First-principles data

| crystal | space group | system | functional | remark | result | experiment |
|---|---|---|---|---|---|---|
| rutile VO2 | P42/mnm | no spin | r2SCAN | - | density 4.78 g cm⁻³; cohesive energy (E_coh) 6.00 eV per atom; Fermi-level density of states 0.847 per eV per atom | VO2 (C4 (rutile type), P42/mnm): density = 4.65 g/cm³; VO2 (P21/c): cohesive energy = 5.96 eV per atom (heats of formation) |
| Y4Mg3Si2 | P2/m | (012) surface | r2SCAN | - | E_vac − EF 3.5 eV | - |
| Mg2Zn3As2Te2 | P-421m | - | r2SCAN+rVV10 | - | bulk modulus K 52 GPa | - |
| germanium disulphide | P21/c | - | HSE06 | - | enthalpy of formation -0.4 eV per atom | GeS2 (phase not stated): formation enthalpy = -0.4332 eV/atom (298 K) |
| Ti(IO3)4 | P-1 | - | HSE06 | - | theoretical VBM–CBM gap 3.8 eV | - |
| Li2CaMgAl2N4 | Pc | (102) surface | r2SCAN | - | γ_surf 1.1 J m-2 | - |
| TaNi5Be2(110) slab | Cmmm | - | RPBE | - | energy of hydrogen adsorption with the revised Perdew–Burke–Ernzerhof (RPBE) functional -0.53 eV | - |
| SrIr2O6(10-11) slab | P-31m | - | r2SCAN | - | ionization potential 5.3 eV | - |
| Li2Hf3N4 | R-3m | (0001) surface | PBEsol | - | E_vac − EF 2.6 eV | - |
| CaBe2(NH3)2F6 | P-3 | - | r2SCAN+rVV10 | - | modulus of rigidity 20 GPa; Young's modulus (Y) 48 GPa | - |
| ScZrCo2Si2 | Pmn21 | - | r2SCAN | - | net spin moment 0.0 μ_B/atom | - |
| YCu3Al4O12 | Im-3 | - | r2SCAN | - | enthalpy of formation -2.4 eV per atom | - |
| ordered Ba2.5Sr0.5MgSi2O8 | C2 | - | a fit to the RPA's screening (on r2SCAN's bands) | - | inverse range of the dielectric screening 1.41 Å⁻¹ | - |
| NaCaLa4Pt6As6 | R-3 | - | PBEsol | - | modulus of rigidity 38 GPa; Young's modulus (Y) 102 GPa | - |
| LaYCu4 | C2/m | - | r2SCAN | - | density 6.96 g cm⁻³; energy relative to competing phases 8 meV/atom; cohesive energy (E_coh) 4.15 eV per atom; Fermi-level density of states 0.57 per eV per atom | - |
| Ni2ZnGe | Fm-3m | (331) surface, no spin | r2SCAN | - | E_vac − EF 4.6 eV | - |
| Nd2NI3 | C2/m | - | G0W0@r2SCAN | 4f levels left out | theoretical G0W0 band gap 2.45 eV | - |
| TiMn | Pm-3m | - | r2SCAN | - | bulk modulus K 92 GPa | - |
| Ba3Fe2TiO9 | P63mc | - | HSE06 | - | net spin moment 0.0 μ_B/atom | - |
| Pt2PbSn | P-6m2 | - | PBEsol | - | net spin moment 0.0 μ_B/atom | - |
| ordered Hg0.125Zn0.875Sb2F8 | C2/m | - | HSE06 | - | theoretical VBM–CBM gap 4.5 eV | - |
| Ba2Zn(BO3)2 | C2/m | - | HSE06 | - | theoretical smallest direct band-gap energy Eg,dir 5.59 eV; theoretical SOC-corrected band gap 5.57 eV | - |
| BaSb2(PO4)4 | R-3 | - | r2SCAN+rVV10 | - | modulus of rigidity 49 GPa; Young's modulus (Y) 113 GPa | - |
| Hf3Zr2TiC4N2 | Pmma | (001) surface, slab: large | r2SCAN | - | CO adsorption energy using the regularized-restored SCAN (r²SCAN) functional -0.52 eV | - |